Crystal	Symmetry	System	Functional	Remark	Result	measured
Rh2LuAs2	P4/nmm	-	WC	-	N(E) within ~0.2 eV of E_F 0.498 states/eV per atom	-
Hf3Ni2Si3	Cmcm	-	LDA	-	N(E) within ~0.4 eV of E_F 0.482 states/eV per atom	-
Al2GaAs3	I-4m2	-	PBE	-	lowest zone-centre optic mode frequency (negative when imaginary) 79.96 1/cm	-
SnGeTe2	P4/mmm	+1% biaxial strain in the (001) plane	vdW-DF2	-	cell volume per atom 35.5 Å³ per atom	-
FePt2Ni9	Cmmm	+3% biaxial strain in the (001) plane	EAM (force field)	-	cell volume per atom 11.4 Å³ per atom	-
Be5Hf	P6/mmm	-	vdW-DF-cx	doubtful: the result may have an error that comes from the set-up or the analysis	bulk elastic modulus 182 GPa	-
NiIr2PtSi4	Pm	-	PBEsol	-	density 11.28 g/cm^3; nearest-neighbor distance averaged over all atoms 2.369 angstrom; unit cell dimension a 5.327 angstrom; unit cell dimension b 3.484 angstrom; c-axis length 5.951 angstrom; β (conventional cell) 90.11 deg	-
NaK4Cl5	C2/m	+2% biaxial strain in the (001) plane	HSE06@PBE	-	calculated smallest direct gap 6.157 eV	-
GaAlIn2Lu2N6	Pm	on the lattice of Sc2In2AlGaN6	r²SCAN	-	calculated band gap 2.23 eV	-
Nb2BaSrO6	P4/mmm	-	PBEsol	-	N(E) within ~0.2 eV of E_F 0.240 states/eV per atom	-
Ge2PbC3	-	freestanding sheet, +4.8% biaxial strain in its plane	PBEsol	doubtful	workfunction 4.39 eV	-
OsMg2H6	Fm-3m	-	HSE06@PBE	-	calculated smallest direct gap 4.628 eV	-
Pb3GeSn2	Imm2	-	SevenNet-0 (machine-learned potential)	doubtful: it relaxed to a cell whose proportions differ from the given one's by over 8%	bulk elastic modulus 30 GPa	-
SnZn2GeO6	C2/m	-1% uniaxial strain along [001]	r²SCAN	-	strain energy 1.060 meV per atom; axial stress under uniaxial loading (tensile positive) -2.647 GPa	-
rutile TiO2	P42/mnm	-	PBEsol	-	unit cell dimension a 4.598 angstrom; c-axis length 2.947 angstrom; density 4.257 g/cm^3; nearest-neighbor distance averaged over all atoms 1.947 angstrom; shortest O–neighbor distance in the first coordination shell 1.947 angstrom; longest O bond length in the first coordination shell 1.979 angstrom	a = 4.594, c = 2.958 Å (rutile, 298 K), density = 4.24 g/cm³ (rutile)
Cr2LaSr3O8	Amm2	-	PBE+U	-	cell volume per atom 13.5 Å³ per atom	-